According to isotropic Eliashberg theory in PBEsol, copper sulfide (CuS) (F-43m) has a Tc (isotropic Migdal–Eliashberg) of 1.5 K. In the lab, CuS (covellite, P63/mmc) shows a superconducting temperature of 1.6 K (approximate value). At the isotropic Eliashberg theory in PBEsol level, YScCo4Si2B2 (P4/mmm) shows a Tc (isotropic Migdal–Eliashberg) of 0.0 K. According to isotropic Eliashberg theory in PBEsol, the Ti-Re-Tc compound TiReTc2 (Fm-3m) has a Tc (isotropic Migdal–Eliashberg) of 8.3 K. At the isotropic Eliashberg theory in PBEsol level, the Sr-Au-Al compound SrAuAl (P2_13) shows a Tc (isotropic Migdal–Eliashberg) of 0.0 K. According to isotropic Eliashberg theory in PBEsol, lithium palladium hydride (LiPd2H2) (P-3m1) has a Tc (isotropic Migdal–Eliashberg) of 0.0 K. According to isotropic Eliashberg theory in PBEsol, SrZn2Al2 (I4/mmm) has a Tc (isotropic Migdal–Eliashberg) of 0.0 K. According to isotropic Eliashberg theory in r²SCAN, lithium palladium germanide (Li2PdGe) (F-43m) has a Tc (isotropic Migdal–Eliashberg) of 1.1 K. At the isotropic Eliashberg theory in PBEsol level, Ti2CH (P3m1) shows a Tc (isotropic Migdal–Eliashberg) of 0.2 K.